Calculated properties

LaRhP in I4_1md, no. 109 by DFT (r2SCAN) -> density 7.32 g/cm³, energy above competing phases -19 meV/atom, states at Fermi level 0.50 per eV per atom
Na4PbO4 in P-1 by DFT (r2SCAN) -> lattice thermal conductivity in its best direction at 300 K by the Boltzmann equation in r2SCAN 2.78 W/(m K)